Pb₃SeSTe [C2/c]
functional: HSE12s
remark: doubtful: it includes the strain energy of another functional's geometry
ΔE_mix vs. Immm Pb₃S₂Te and Immm Pb₃Se₂Te: 2.078 meV atom⁻¹

Pb₆SeS₃Te₂ [C2]
functional: r2SCAN
ΔE_mix vs. Immm Pb₃S₂Te and Immm Pb₃Se₂Te: 1.280 meV atom⁻¹